With DFT-PBE, we obtain for H2PbRu2As2O10 (space group C2/m) (remark: not the ground state) a volume per atom of 12.3 Å³ per atom.